GaN (P63mc) with Sb on 6.25% of the N sites (2.7×10²¹ cm⁻³), periodic array of neutral dopants, at the undoped r2SCAN lattice, no spin-orbit coupling | DFT-r2SCAN (remark: not checked against measurements; the valence band edge is ill-defined) | theoretical mean energy of the second-lowest impurity band in the gap relative to the VBM: 0.85 eV | theoretical E_min − E_VBM of the second-lowest impurity band in the gap: 0.56 eV | theoretical top of the next-to-lowest impurity band within the gap, referenced to the VBM: 2.13 eV | filling of the second-lowest impurity band in the gap: 100 % | share on Sb of the second-lowest impurity band in the gap: 39 % | share of the second-lowest impurity band in the gap residing on Sb's neighboring atoms: 20 %
Ru-doped 2H-MoSe2 (P63/mmc) with 4.17% of Mo sites substituted (6.7×10²⁰ cm⁻³), bulk layered crystal, periodic array of neutral dopants, at the undoped r2SCAN+rVV10 lattice, site symmetry mm2, no spin-orbit coupling | r2SCAN on r2SCAN+rVV10 geometries (remark: not checked against measurements; another form is close in energy, and other methods may prefer it) | theoretical mean energy of the second-lowest impurity band in the gap relative to the VBM: 1.00 eV | theoretical E_min − E_VBM of the second-lowest impurity band in the gap: 0.87 eV | theoretical top of the next-to-lowest impurity band within the gap, referenced to the VBM: 1.08 eV | filling of the second-lowest impurity band in the gap: 0.0 % | share on Ru of the second-lowest impurity band in the gap: 24 % | share of the second-lowest impurity band in the gap residing on Ru's neighboring atoms: 12 %
Zn2SnO4 (P4122) with Hf on 12.5% of the Zn sites (3.1×10²¹ cm⁻³), periodic array of neutral dopants, site beside 6 O, at the undoped r2SCAN lattice, site symmetry 1, no spin-orbit coupling | LAK on r2SCAN geometries (remark: not checked against measurements; another form is close in energy, and other methods may prefer it) | theoretical mean energy of the second-lowest impurity band in the gap relative to the VBM: 2.54 eV | theoretical E_min − E_VBM of the second-lowest impurity band in the gap: 1.61 eV | theoretical top of the next-to-lowest impurity band within the gap, referenced to the VBM: 2.93 eV | filling of the second-lowest impurity band in the gap: 100 % | share on Hf of the second-lowest impurity band in the gap: 2 % | share of the second-lowest impurity band in the gap residing on Hf's neighboring atoms: 39 %